crystal  space group  system  functional  remark  result
Nd2Ti2O5S2  I4/mmm  Fe on Ti's site, in the growth that favours it most  r²SCAN with HSE06 band edges  further charges may be stable  formation energy with Fermi level at valence band top (charge -1) 2.20 eV; formation energy with Fermi level at valence band top (charge -2) 3.70 eV
Sr4SeS3  C2/m  Sr vacancy, site 4i at 0.37 0 0.13, in the growth that favours it most  r²SCAN+rVV10 with HSE06 band edges  -  formation energy with Fermi level at valence band top (charge +4) 2.01 eV; formation energy with Fermi level at valence band top (charge +3) 1.93 eV; formation energy with Fermi level at valence band top (charge +2) 1.76 eV; formation energy with Fermi level at valence band top (charge +1) 2.67 eV; formation energy with Fermi level at valence band top (charge 0) 3.32 eV; formation energy with Fermi level at valence band top (charge -1) 3.54 eV
CdAl4As4Se  R3m  Co on Al's site, site 3a at 0 0 0.4, in the growth that favours it most  r²SCAN with HSE06 band edges  -  formation energy with Fermi level at valence band top (charge +2) 1.55 eV; formation energy with Fermi level at valence band top (charge +1) 1.36 eV; formation energy with Fermi level at valence band top (charge 0) 1.68 eV; formation energy with Fermi level at valence band top (charge -1) 2.46 eV; formation energy with Fermi level at valence band top (charge -2) 4.97 eV
hexagonal Y<sub>3</sub>CuSiS<sub>7</sub>  P6<sub>3</sub>, hexagonal  F incorporated on the S sublattice (FS), 6c site at fractional coordinates (0.11, 0.58, 0.74), growth optimized for forming this defect  r²SCAN with HSE06 band edges  -  formation energy with Fermi level at valence band top (charge +1) -0.37 eV; formation energy with Fermi level at valence band top (charge -1) 3.90 eV